Within r²SCAN, Cu3 La2 Pd1 Zn4 [P-4m2, tetragonal] is found to have a reflectance (450 nm) of 54 %, a reflectance (550 nm) of 65 %, a reflectance (633 nm) of 72 % and a reflectance (650 nm) of 72 %.